{"formula": "Al in bcc Mo (lattice diffusion)", "xc": "DFT (PBEsol)", "remark": "the same calculation in r2SCAN missed its lab check", "energy of the substitutional Al above the most stable state of Al there [eV]": 0.00, "energy of the pair of substitutional Al and a vacancy on Mo sites above the most stable state of Al there [eV]": 2.89}
{"formula": "SiO2 on GaN(1-100)", "case": "Si atom (bonded to 3 O at 1.58 to 1.71 Å and 1 N at 1.82 Å; 2.7 Å from the defect's centre; 0.9 Å into the amorphous SiO2 from the interface) at an O vacancy (charge +2; 1.4 Å into the amorphous SiO2 from the interface) in a stack", "xc": "hybrid DFT (HSE06)", "remark": "one small model of the interface", "intrinsic-atomic-orbital (IAO) charge of Si (ground state) [e]": 1.72}